{"compound": "AlN", "space_group": "F-43m", "system": "(331) surface", "method": "DFT-r2SCAN", "remark": "may be polar", "surface energy [J/m²]": 3.30}
{"compound": "CoMnSi3", "space_group": "Pbcn", "system": "(111) surface, non-spin-polarized", "method": "DFT-r2SCAN", "surface energy [J/m²]": 2.21}
{"compound": "CrScMgS4", "space_group": "Imma", "system": "(121) surface", "method": "DFT-r2SCAN", "remark": "may be polar", "surface energy [J/m²]": 0.80}
{"compound": "MoTaN2", "space_group": "P-6m2", "system": "(10-10) surface", "method": "DFT-r2SCAN", "surface energy [J/m²]": 1.66}
{"compound": "Bi3O3S", "space_group": "R-3", "system": "(01-12) surface", "method": "DFT-r2SCAN", "surface energy [J/m²]": 0.20}
{"compound": "GaZn2CuS4", "space_group": "P2221", "system": "(210) surface", "method": "DFT-r2SCAN", "surface energy [J/m²]": 0.56}
{"compound": "LiBO2", "space_group": "R-3c", "system": "(10-11) surface", "method": "DFT-r2SCAN", "remark": "perhaps lowered by a distortion", "surface energy [J/m²]": 0.19}
{"compound": "MgCu2O4", "space_group": "I41/amd", "system": "(001) surface", "method": "r²SCAN+U", "remark": "may be polar", "surface energy [J/m²]": 1.01}
{"compound": "Be2Li3NaF8", "space_group": "Ima2", "system": "(010) surface", "method": "DFT-r2SCAN", "surface energy [J/m²]": 0.39}
{"compound": "Hg2Er", "space_group": "P6/mmm", "system": "(10-10) surface", "method": "DFT-r2SCAN", "surface energy [J/m²]": 1.00}
{"compound": "Ru7LiN", "space_group": "Imm2", "system": "(010) surface", "method": "DFT-r2SCAN", "surface energy [J/m²]": 1.19}
{"compound": "CdBeAs4", "space_group": "F222", "system": "(311) surface", "method": "DFT-r2SCAN", "remark": "may be polar", "surface energy [J/m²]": 0.53}
{"compound": "La2TiNbO3N3", "space_group": "P21", "system": "(100) surface", "method": "DFT-r2SCAN", "surface energy [J/m²]": 1.15}
{"compound": "AlY2LiB8", "space_group": "Amm2", "system": "(102) surface", "method": "DFT-PBEsol", "surface energy [J/m²]": 2.16}
{"compound": "Zn4Ti3Sc", "space_group": "Im-3m", "system": "(321) surface", "method": "DFT-PBEsol", "surface energy [J/m²]": 1.96}
{"compound": "Sc3Ru4Sn", "space_group": "Im-3m", "system": "(321) surface", "method": "DFT-r2SCAN", "surface energy [J/m²]": 2.15}
{"compound": "Os3Al2Ge3", "space_group": "P-4n2", "system": "(103) surface", "method": "DFT-r2SCAN", "remark": "may be polar", "surface energy [J/m²]": 1.88}
{"compound": "Mg4P6N12Te", "space_group": "I-43m", "system": "(111) surface", "method": "DFT-r2SCAN", "remark": "may be polar", "surface energy [J/m²]": 2.26}
{"compound": "FeMn4ZnN6", "space_group": "C2/m", "system": "(010) surface", "method": "DFT-r2SCAN", "surface energy [J/m²]": 0.86}
{"compound": "Al3Sb4", "space_group": "R3m", "system": "(11-23) surface", "method": "r²SCAN+rVV10", "surface energy [J/m²]": 0.72}
{"compound": "Sr2AuTe", "space_group": "Cmcm", "system": "(010) surface, another cut", "method": "r²SCAN+rVV10", "surface energy [J/m²]": 0.42}
{"compound": "SiC", "space_group": "Pbca", "system": "(210) surface", "method": "DFT-r2SCAN", "surface energy [J/m²]": 2.79, "measured": "SiC (hexagonal, P63mc): mean surface energy = 3 J/m²"}
{"compound": "Lu2CN", "space_group": "P4/mmm", "system": "(110) surface", "method": "DFT-r2SCAN", "surface energy [J/m²]": 1.34}
{"compound": "ZnLaO", "space_group": "R-3m", "system": "(10-14) surface", "method": "DFT-r2SCAN", "surface energy [J/m²]": 0.60}
{"compound": "BeZnTe2", "space_group": "P-4m2", "system": "(100) surface", "method": "r²SCAN+rVV10", "surface energy [J/m²]": 0.50}
{"compound": "ThCr2Si2-type BaPd2As2", "space_group": "I4/mmm", "system": "(102) surface", "method": "DFT-r2SCAN", "surface energy [J/m²]": 0.61}
{"compound": "GaCs3O3", "space_group": "P21/c", "system": "(10-1) surface", "method": "DFT-r2SCAN", "remark": "perhaps lowered by a distortion", "surface energy [J/m²]": 0.23}
{"compound": "Pd6Ti3CaSr2Sb6", "space_group": "Fdd2", "system": "(010) surface", "method": "DFT-r2SCAN", "surface energy [J/m²]": 0.96}
{"compound": "Si4C3", "space_group": "I213", "system": "(111) surface", "method": "DFT-r2SCAN", "remark": "may be polar", "surface energy [J/m²]": 2.31}
{"compound": "beta-NiB4O7", "system": "(110) surface", "method": "r²SCAN+U", "surface energy [J/m²]": 0.65}
{"compound": "Cr3C2N", "space_group": "P-62m", "system": "(10-10) surface, non-spin-polarized", "method": "DFT-r2SCAN", "surface energy [J/m²]": 3.64}
{"compound": "CO2-I", "system": "(221) surface", "method": "r²SCAN+rVV10", "surface energy [J/m²]": 0.14}